Simulation summary

* Sn₂TeS₆ (P3̄1m, trigonal): DFT-HSE06 ε∞ 8.66, real part of the refractive index 2.94, birefringence 0.902, below-bandgap Fresnel reflectance 0.243, electronic part of the polarisability (αel) 36.7 Å³ per formula unit
* Ba₂CrO₄ (Pnma, orthorhombic): r2SCAN+U and HSE06 (remark: has imaginary modes) wavenumber of the highest-lying longitudinal polar phonon 819 1/cm
* Sr₂PbF₆ (Immm, orthorhombic): DFT-r2SCAN Sr RMS displacement per axis at 298 K 0.085 Å, Pb RMS displacement per axis at 298 K 0.091 Å, F RMS displacement per axis at 298 K 0.109 Å
* chalcopyrite MgSnAs2 (I-42d): r2SCAN with spin–orbit coupling (remark: The undoped crystal's own electrons and holes change the coefficient by 10 μV/K or more up to 10¹⁸ per cm³ at 900 K, and the second set's often at heavier doping and lower temperature too. Those values hang on the gap, and on giving electrons and holes the same relaxation time. r2SCAN usually makes a gap too narrow. HSE06 gives these bands a gap of 1.25 eV) electrical conductivity per relaxation time σ/τ of the undoped material at 600 K 0.00025 ×10¹⁸ per Ω m s, electrical conductivity per relaxation time σ/τ of the undoped material at 900 K 0.011 ×10¹⁸ per Ω m s
* Na3Cd2SbO6 (C2/m): DFT-r2SCAN rms displacement of Na along the a axis at 298 K 0.126 Å, b-axis RMS displacement of Na at 298 K 0.109 Å, root-mean-square displacement of sodium along the c axis at 298 K 0.114 Å, rms displacement of Cd along the a axis at 298 K 0.070 Å, b-axis RMS displacement of Cd at 298 K 0.069 Å, root-mean-square displacement of cadmium along the c axis at 298 K 0.093 Å
* AgInTeSe (I2₁2₁2₁, orthorhombic): r2SCAN with spin–orbit coupling (remark: The undoped crystal's own electrons and holes change the coefficient by 10 μV/K or more up to 10¹⁸ per cm³ at 600 K and up to 10¹⁹ at 900 K, and the second set's often at heavier doping and lower temperature too. Those values, of which some even have their sign reversed, hang on the gap, and on giving electrons and holes the same relaxation time. r2SCAN usually makes a gap too narrow. HSE06 gives these bands a gap of 0.81 eV) intrinsic Seebeck coefficient along the a axis at 300 K -515 μV/K, intrinsic Seebeck coefficient along the a axis at 600 K -256 μV/K, intrinsic Seebeck coefficient along the a axis at 900 K -175 μV/K, undoped thermopower at 300 K with ∇T along b -510 μV/K, undoped thermopower at 600 K with ∇T along b -250 μV/K, undoped thermopower at 900 K with ∇T along b -169 μV/K
* YCu₄Al₈ (I4/mmm, tetragonal): DFT-r2SCAN plasma energy ħω_p along a 4.5 eV, ωp (E ∥ c) 4.6 eV
* RbCr₅S₈ (C2/m, monoclinic), 600 K: DFT-r2SCAN κL along a in a single 100 nm grain 1.4 W/m·K, κL ∥ b (within one 100 nm grain) 4.6 W/m·K, c-axis lattice thermal conductivity of a single 100 nm grain 1.1 W/m·K